{"compound": "Nb2TaSrO6", "space_group": "Amm2, #38", "system": "-1.6% uniaxial deformation along [001]", "method": "SevenNet-l3i5 (machine-learned potential)", "E(ε) − E(0) [meV atom⁻¹]": 2.157, "axial stress under uniaxial loading (tensile positive) [GPa]": -3.279}